Calculated properties

When an arsenic substitutional on magnesium in cubic Mg3CdTe4 (No. 215) (ordered alloy) is calculated with hybrid DFT (HSE06), the ZPL (h⁺ capture at q = 0) is 1.65 eV, the reorganization energy for hole capture by the q = 0 defect is 0.87 eV, the mean energy of the phonons coupled to hole capture by a centre of charge 0 is 16 meV, the Huang–Rhys factor (lower bound) for hole capture in the 0 charge state is 53.6, the classical nonradiative hole-trapping barrier (defect charge 0 before capture) is 0.18 eV and the free-to-bound emission peak (radiative hole capture, initial q = 0) is 0.78 eV. We ran hybrid DFT (HSE06) on Si on Al's site next to Zn on Al's site in alpha-Al2O3 (R-3c) (charge -1, spin 1/2, about C1 symmetry, nucleus: O with 1 Si at 1.74 Å and 3 Al at 1.89 to 2.08 Å, 1.74 Å from the atom with the most spin) (remark: this charge is never the stable one) and found that its ¹⁷O HFC principal value A_ii (lowest in magnitude) is -97.5 MHz, its intermediate-magnitude principal value of the ¹⁷O hyperfine tensor is -98.1 MHz, its ¹⁷O principal hyperfine coupling constant (largest in magnitude) is -122 MHz and its core spin-polarisation contribution to A_iso(¹⁷O) is 4.29 MHz. We ran r2SCAN+rVV10 on a single Se atom on free-standing graphene with a six-atom, one-ring hole whose 6 edge atoms are each terminated by one H (at the transition state for permeation) and found that its total spin magnetic moment is 0.00 μ_B. We ran r2SCAN+rVV10 on the Ag(111)/w-ZnO(0001)/Ag(111) capacitor in short circuit (single-domain film of 8 cation layers, abrupt interfaces, fcc-Ag coherently strained to the film) (remark: not checked against measurements) and found that its out-of-plane strain at the film centre with respect to bulk constrained to the same in-plane lattice is -0.1 % and its mean out-of-plane polar cation–anion off-centring in the bulk material is 0.63 Å. We ran ωB97M-V/SMD//B3LYP-D4 on the oxidation reaction of Ge(OH)3-SiH3 (cluster representation of SiGe) at its Ge–Si bond with the aqueous H2O2/F⁻ system (+3 explicit H2O, [etchant] = 1 mol/L, preassociated, alternative to the lowest path, stepwise oxidation) (remark: this method missed its lab check; ωB97M-V's barriers for Ge and SiGe are far above those from measured etch rates) and found that its Gibbs free energy barrier at 25 °C (largest rise from the reactants or any preceding minimum) is 89.3 kJ mol⁻¹. We ran ωB97X-D3(BJ) on the insertion channel of the gas-phase SiF2 + WOF4 reaction leading to WO(SiF3)F3 and found that its length of the first reactant's tungsten–fluorine bond undergoing reaction is 1.85 Å, its Mayer bond order (MBO) of the reactive W–F bond in the first reactant is 1.02 and its Hirshfeld charge of W in the first reactant is 1.01 e. When thermal ALD of W on W(110) from WCl6, then HCHO (doses: 10 Pa for 2 s then 100 Pa for 10 s, with 5 s purges) is calculated with a mean-field microkinetic model on optB88-vdW//rev-vdW-DF2 (worse than guessing on published processes) (remark: this model missed its lab check; saturation is unsure, as dense layers rebuild the surface; no growth of W, with solid C favoured; that may be false, as this functional puts deposition too far uphill), the net W gain per ALD cycle at a substrate temperature of 200 °C is 0.00 atoms/nm², the net W gain per ALD cycle at a substrate temperature of 300 °C is 0.00 atoms/nm² and the net W gain per ALD cycle at a substrate temperature of 400 °C is 0.00 atoms/nm². When the reaction H2O* + Cl* → HCl* + OH* on Al-terminated Ni2Al3(10-11) is calculated with harmonic transition-state theory on r2SCAN+rVV10//rev-vdW-DF2 (remark: the same calculation in rev-vdW-DF2 missed its lab check on barriers), the lg(k_rev/s⁻¹) at 300 °C, site-normalised, unit coverages is 12.0. We ran PBEsol at r2SCAN's lattice on N on O's site next to Zn on Ga's site in β-Ga2O3 (C2/m) (charge +2, at a 4-fold site of Ga and a 3-fold site of O, C1 symmetry, local vibrational mode: the only one, mainly a stretch of O-N) (remark: its lab check passed, but had no case like this) and found that its harmonic vibrational wavenumber is 1319 cm^-1. When reacted O2 (split into O (on N) and O (on Si)) on a-Si2N2O terminated by NH2 (1.7 nm⁻²), OH (3.4 nm⁻²) and NH (3.4 nm⁻²) (θ = 0.85 nm⁻²) is calculated with r2SCAN on r2SCAN+rVV10 geometries (remark: one small patch, and a learned potential made the glass; the surface is metastable, as it has a lower form; other products may be lower), the adsorbate-induced VL shift vs. the surface before adsorption is 0.33 eV. When a single Au atom adsorbed on the bare (-111) surface of monoclinic HfO2 is calculated with rev-vdW-DF2 (remark: the same calculation in r2SCAN+rVV10 missed its lab check on barriers), the hopping barrier along the easiest diffusion direction is 0.316 eV and the ΔE_hop, second easiest direction is 0.405 eV. When Be/Ge co-substituted wurtzite AlN with cation-site fractions of 12.5% Be and 12.5% Ge (0 GPa, one Al36Be6Ge6N48 quasirandom supercell, spatially uniform +P to −P switching through P6_3/mmc) is calculated with r2SCAN+rVV10 (remark: not checked against measurements), the ΔE_sw (switching barrier) is 291.7 meV per formula unit, the energy of the switched state relative to the initial state, with the dopant sites unchanged is -0.8 meV per formula unit and the spontaneous polarization P_s (half the switched charge along c) is 138.8 μC cm⁻².